Calculated properties

Compound; Method; Remark; Energy of the substitutional Mg above the most stable state of Mg there [eV]; Energy of the pair of substitutional Mg and a vacancy on Cu sites above the most stable state of Mg there [eV]
Mg diffusion in bulk Cu; PBEsol; the same calculation in r2SCAN missed its lab check; 0.00; 1.09